r2SCAN+rVV10 gives non-crystalline SiO2-B2O3 (molar ratio 85.1:14.9) (remark: a learned potential made the glass; the cells have voids) a mean Born charge (B) of 2.26 e, a mean Born charge (O) of -1.58 e and a mean Born charge (Si) of 3.21 e.
DFT-r2SCAN predicts that interstitial Cu in amorphous MgAl2O4 (mean over sites) (remark: the same calculation in HSE06 failed its lab check; a learned potential made the glass) has a transition level above valence band (+3/+2) of -0.74 eV, a transition level above valence band (+2/+1) of 0.98 eV, a transition level above valence band (+1/0) of 3.63 eV, a transition level above valence band (0/-1) of 3.18 eV and a transition level above valence band (+1/-1) of 3.40 eV.
r2SCAN+rVV10 gives non-crystalline Te69As16Ge15 (remark: a learned potential made the glass; its conductivities tend to be high) a Cahill-Pohl minimum thermal conductivity at 300 K of 0.24 W/(m K), a Cahill-Pohl minimum thermal conductivity at high temperature of 0.24 W/(m K), a longitudinal speed of sound of 2.18 km/s and a transverse speed of sound of 1.18 km/s.
r2SCAN+rVV10 gives amorphous Si52Ge34Al14 oxide (remark: a learned potential made the glass) a mean Born charge (Al) of 2.72 e, a mean Born charge (Ge) of 3.24 e, a mean Born charge (O) of -1.64 e and a mean Born charge (Si) of 3.24 e.
r2SCAN+rVV10 predicts that non-crystalline N6Si94 (density 2.399 g/cm³) (remark: a learned potential made the glass) has a pressure of 1.0 GPa.
r2SCAN+rVV10 gives non-crystalline TiO2-Nb2O5 (molar ratio 88.9:11.1) (remark: a learned potential made the glass; this method failed its lab check; its conductivities tend to be low) a Allen-Feldman thermal conductivity (600 K) of 1.35 W/(m K).
r2SCAN+rVV10 predicts that non-crystalline La2O3-Al2O3 (42 mol% Al2O3, balance La2O3) (remark: a learned potential made the glass; this method failed its lab check; its conductivities tend to be low) has a Allen-Feldman thermal conductivity (600 K) of 0.845 W/(m K).
r2SCAN+rVV10 predicts that non-crystalline HfO2-La2O3-Al2O3-Ta2O5 (molar ratio 56.1:18.7:17.3:7.9) (remark: a learned potential made the glass) has a Cahill-Pohl minimum thermal conductivity at 300 K of 0.89 W/(m K), a Cahill-Pohl minimum thermal conductivity at high temperature of 0.99 W/(m K), a longitudinal speed of sound of 4.88 km/s and a transverse speed of sound of 2.52 km/s.
DFT-r2SCAN predicts that amorphous Mo61Ti26Al13 (remark: a learned potential made the glass; some cells are partly ordered) has a Kubo-Greenwood resistivity at 300 K of 135 μΩ cm.
r2SCAN+rVV10 predicts that non-crystalline Ta2O5-Bi2O3-TiO2 (molar ratio 66.1:12.5:21.4) (remark: a learned potential made the glass; this method failed its lab check; its conductivities tend to be low) has a Allen-Feldman thermal conductivity (100 K) of 0.347 W/(m K), a Allen-Feldman thermal conductivity (150 K) of 0.473 W/(m K), a Allen-Feldman thermal conductivity (200 K) of 0.566 W/(m K), a Allen-Feldman thermal conductivity (250 K) of 0.635 W/(m K), a Allen-Feldman thermal conductivity (400 K) of 0.754 W/(m K) and a Allen-Feldman thermal conductivity (500 K) of 0.793 W/(m K).
r2SCAN+rVV10 predicts that amorphous In75Hf20Ga5 oxide (remark: a learned potential made the glass) has a Cahill-Pohl minimum thermal conductivity at 300 K of 0.89 W/(m K), a Cahill-Pohl minimum thermal conductivity at high temperature of 0.98 W/(m K), a longitudinal speed of sound of 4.87 km/s and a transverse speed of sound of 2.47 km/s.
r2SCAN+rVV10 predicts that non-crystalline Ge45Se28Sb17Te10 (remark: a learned potential made the glass) has a harmonic heat capacity (500 K) of 0.278 J/(g K) and a harmonic heat capacity (600 K) of 0.279 J/(g K).